First-principles data

Crystal, Space group, Method, Remark, Formation energy referenced to the Cm phases of Rb2PdSSe and K2PdSSe [meV atom⁻¹]
Rb3K5Pd4S4Se4, P1, mBEEF, doubtful: it includes the strain energy of another functional's geometry, 4.664